Computed values

Calculations on a 2D sheet of WReS4 (εxx = +2%, other strain components zero, x ∥ shortest lattice vector) with r2SCAN yield a mean density of states in a window of roughly ±0.2 eV centred on EF of 0.425 states/eV per atom, a strain energy of 0.870 meV per atom and a σ2D (uniaxial, tensile positive) of 1.248 N/m. Calculations on ScB2N3 in Fmm2 with LDA yield a mean density of states in a window of roughly ±0.2 eV centred on EF of 0.238 states/eV per atom. Calculations on Au in Fm-3m with PBE+D3 yield a mean density of states in a window of roughly ±0.2 eV centred on EF of 0.283 states/eV per atom, a mean Fermi speed of 13.46 10⁵ m/s, an arithmetic mean of the Voigt and Reuss shear moduli of 17.55 GPa, a polycrystalline Young's modulus (Hill) of 50.71 GPa, a second-order elastic constant C11 of 163.4 GPa and a second-order elastic constant C12 of 148.7 GPa. In the lab, it shows a shear modulus of 27 GPa (approximate value), a Young's modulus of 78 GPa (isotropic), a C11 of 192.44 GPa (single crystal, 296.5 K) and a C12 of 162 GPa (fcc). Calculations on KZn2Ga in F-43m with PBE yield a mean density of states in a window of roughly ±0.2 eV centred on EF of 0.433 states/eV per atom and a mean Fermi speed of 7.746 10⁵ m/s. With PBE, we obtain for NbTaCSi in Pmm2 a mean density of states in a window of roughly ±0.2 eV centred on EF of 0.562 states/eV per atom and a mean Fermi speed of 2.925 10⁵ m/s. Calculations on VTa2CN2 in P3m1 with PBEsol yield a mean density of states in a window of roughly ±0.2 eV centred on EF of 0.486 states/eV per atom, a ħω_p (directional average) of 3.682 eV, a bare in-plane plasma frequency ωp,ab of 4.426 eV, a c-axis Drude plasma frequency of 1.226 eV, a directionally averaged resistivity–mean free path product of 12.89 10⁻¹⁶ Ω m² and a ρ0λ within the basal plane of 8.943 10⁻¹⁶ Ω m². With LDA, we obtain for InTe in P63/mmc (remark: doubtful) a mean density of states in a window of roughly ±0.2 eV centred on EF of 0.516 states/eV per atom, a mean Fermi speed of 5.050 10⁵ m/s and a relative energy E_rel (reference: I4/mcm structure) of 99.45 meV per atom. With revPBE, we obtain for CuAl2 in P-3m1 a mean density of states in a window of roughly ±0.2 eV centred on EF of 0.276 states/eV per atom and a mean Fermi speed of 9.556 10⁵ m/s.